Computed values

Task: estimate the LAK on r2SCAN geometries result for an O atom (bonded to 3 In; 3.49 Å from the defect) at an O vacancy (charge +2; the missing O was bonded to 3 In and 1 Zn; nearest metals In at 2.4 Å, In at 2.6 Å, Zn at 2.8 Å, In at 3.2 Å and Zn at 3.3 Å) in low-density amorphous InGaZnO4 (5.24 g/cm³) (remark: such values missed their lab check; a learned potential made the glass; includes a lasting rearrangement of the glass).
Answer: ¹⁷O quadrupolar coupling constant C_Q 5.44 MHz

Q: What does DFT (r2SCAN) give for defect complex of an oxygen vacancy and an added hydrogen atom near the a-HfO2/a-InGaZn4O7 heterointerface (1.8 angstroms inside the InGaZn4O7 (amorphous) from interface 1) (remark: one site in one model; the passivant doesn't stay bonded at the defect; this method missed its lab check)?
A: The d(O-H), q = +3 is 1.008 Å, the harmonic-approximation O-H stretch wavenumber ν̃ at q = +3 is 2854 cm^-1, the anharmonic O-H stretch wavenumber, charge state +3 is 2355 cm^-1, the harmonic vibrational frequency of the O-D stretch, charge +3 is 2078 cm^-1 and the anharmonic ν(O-D), q = +3 is 1824 cm^-1.